formula	space group	system	theory	result
AgBa(010)	Pnma, no. 62	9.7 Å thin film	r2SCAN meta-GGA	avg. NN distance r$_{NN}$ 3.114 Å; slab thickness d between the centres of the outermost atoms 7.598 Å; smallest interatomic separation 2.811 Å
CoFeBaP$_{2}$(100)	I-4m2, no. 119	3.7 Å thin film	HSE12s	net magnetic moment μ 1.00 μB per atom
RhRuSrSi$_{2}$(100)	I-4m2, no. 119	4.2 Å thin film	r2SCAN meta-GGA	avg. NN distance r$_{NN}$ 2.493 Å; slab thickness d between the centres of the outermost atoms 2.322 Å; smallest interatomic separation 2.312 Å
TiVGe	Pnma	(001) surface, 16.0 Å film	PET-MAD-S 1.6 (machine-learned potential)	specific surface energy 2.51 J/m^2
Zn$_{2}$LaBaSi$_{2}$(11-20)	P-3m1, no. 164	4.2 Å thin film	HSE06 hybrid DFT	density of states N(E) averaged over approximately E$_{F}$ ± 0.2 eV 0.585 states/eV per atom
KCNS	Pbcm	(010) surface, 9.9 Å film	HSE06@PBE	calculated electronic band gap 5.31 eV
orthorhombic ZnSiN2	Pna21	In substituting for Zn, 1 in 8	HSE06 hybrid DFT	calculated largest energy gap near the Fermi level 3.935 eV; calculated ε(lowest unoccupied) − ε(highest occupied) 0.000 eV
PdIr$_{2}$Y$_{3}$	Cmmm, no. 65	-	PET-OMat-S (machine-learned potential)	bulk modulus B 112 GPa
hafnium disilicide	P6$_{2}$22, no. 180	-	DFT-LDA	density of states N(E) averaged over approximately E$_{F}$ ± 0.2 eV 0.366 states/eV per atom
Ga$_{3}$PdRh$_{2}$Sc$_{3}$(10-10)	P-62m, no. 189	6.2 Å thin film	r2SCAN meta-GGA	work function Φ 3.57 eV
rutile MgF2	P42/mnm	(110) surface, 16.4 Å film	r2SCAN meta-GGA	specific surface energy 0.78 J/m^2
barium cobaltite(100)	Cmcm, no. 63	11.4 Å thin film	DFT (PBEsol)	net magnetic moment μ 0.30 μB per atom